Computed values

Crystal, Symmetry, Theory, Result
Cs3HoY2Se6, C2/m, r2SCAN+rVV10, electron mass (along a) 0.43 m_e; electron mass (along b) 0.44 m_e; electron mass (normal to the ab plane) 0.57 m_e
NdRuSi3, I4mm, r2SCAN, absorption of a small sphere in water (400 to 700 nm) 13 μm²/μm³; absorption of a small sphere in water (700 to 1350 nm) 4.3 μm²/μm³
Fr6Be8O11, P-1, r2SCAN, mean Bader basin volume (Fr) 37.3 Å³; mean Bader basin volume (Be) 1.6 Å³; mean Bader basin volume (O) 17.8 Å³
C9H9Cl3, P-1, r2SCAN+rVV10, bulk over shear modulus 2.56; longitudinal sound speed 3.46 km/s; transverse sound speed 1.75 km/s; mean sound speed 1.96 km/s; Debye temperature 267 K; minimum lattice thermal conductivity 0.81 W/(m K)